Simulation summary

compound  symmetry  case  theory  remark  quadrupole coupling eQVzz/h of ⁹¹Zr [MHz]  net spin on the atom (in its Voronoi cell) [electrons]
monoclinic ZrO₂  P2₁/c, No. 14  fluorine–gallium complex (F_O–Ga_Zr), charge -1, spin 1/2, on the O site with 3 Zr at a mean 2.09 Å, about C1 symmetry, nucleus: Zr with 7 O at 2.03 to 2.30 Å, 3.44 Å from the atom with the most spin  DD-PBE0 on HSE06 geometries  this charge is never the stable one  -29.5  0.018